- xenotime-type DyAsO4, 300 K: r2SCAN meta-GGA median mean free path Λ of thermal energy carriers 52 nm, median phonon group velocity (heat-carrying modes) 3.1 km/s, median τ of heat-carrying phonons 16 ps
- TlSmSe2 (R-3m), at 300 K: r2SCAN+rVV10 median mean free path Λ of thermal energy carriers 8.1 nm, median phonon group velocity (heat-carrying modes) 1.6 km/s, median τ of heat-carrying phonons 6.5 ps
- Ni2FeAsO6 (R3), 600 K: r2SCAN+U median mean free path Λ of thermal energy carriers 25 nm, median phonon group velocity (heat-carrying modes) 3.9 km/s, median τ of heat-carrying phonons 5.6 ps
- HgZnS2 (I-42d), 300 K: r2SCAN meta-GGA median mean free path Λ of thermal energy carriers 16 nm, median phonon group velocity (heat-carrying modes) 1.7 km/s, median τ of heat-carrying phonons 11 ps
- K4PbO4 (P-1), at 300 K: r2SCAN meta-GGA median mean free path Λ of thermal energy carriers 15 nm, median phonon group velocity (heat-carrying modes) 1.8 km/s, median τ of heat-carrying phonons 7.0 ps
- La2CuN2F2 (I4/mmm), 300 K: r2SCAN meta-GGA median mean free path Λ of thermal energy carriers 16 nm, median phonon group velocity (heat-carrying modes) 2.8 km/s, median τ of heat-carrying phonons 6.0 ps
- BaLaSi4N7 (P63mc), at 300 K: r2SCAN meta-GGA median mean free path Λ of thermal energy carriers 41 nm, median phonon group velocity (heat-carrying modes) 3.4 km/s, median τ of heat-carrying phonons 10 ps
- dolomite-type MnSn(BO3)2, 600 K: r2SCAN+U median mean free path Λ of thermal energy carriers 20 nm, median phonon group velocity (heat-carrying modes) 3.6 km/s, median τ of heat-carrying phonons 4.8 ps
- rock-salt TbN, 600 K: r2SCAN meta-GGA median mean free path Λ of thermal energy carriers 7.9 nm, median phonon group velocity (heat-carrying modes) 2.9 km/s, median τ of heat-carrying phonons 3.1 ps
- KZn4SbO7 (P63mc), at 300 K: r2SCAN meta-GGA median mean free path Λ of thermal energy carriers 28 nm, median phonon group velocity (heat-carrying modes) 2.9 km/s, median τ of heat-carrying phonons 10 ps
- NaYO2 (C2/c), at 300 K: r2SCAN meta-GGA median mean free path Λ of thermal energy carriers 34 nm, median phonon group velocity (heat-carrying modes) 3.6 km/s, median τ of heat-carrying phonons 9.2 ps
- SrPS4 (P-1), at 300 K: r2SCAN+rVV10 median mean free path Λ of thermal energy carriers 13 nm, median phonon group velocity (heat-carrying modes) 2.5 km/s, median τ of heat-carrying phonons 5.3 ps
- B1 ScN, 600 K: r2SCAN meta-GGA median mean free path Λ of thermal energy carriers 16 nm, median phonon group velocity (heat-carrying modes) 5.7 km/s, median τ of heat-carrying phonons 2.1 ps
- La2OSeF2 (P63/m), 300 K: r2SCAN meta-GGA median mean free path Λ of thermal energy carriers 25 nm, median phonon group velocity (heat-carrying modes) 2.1 km/s, median τ of heat-carrying phonons 11 ps
- Pb3O4 (P42/mbc), 300 K: r2SCAN meta-GGA median mean free path Λ of thermal energy carriers 15 nm, median phonon group velocity (heat-carrying modes) 1.6 km/s, median τ of heat-carrying phonons 11 ps
- HfRuIrGa (F-43m), at 300 K: r2SCAN meta-GGA median mean free path Λ of thermal energy carriers 27 nm, median phonon group velocity (heat-carrying modes) 2.1 km/s, median τ of heat-carrying phonons 15 ps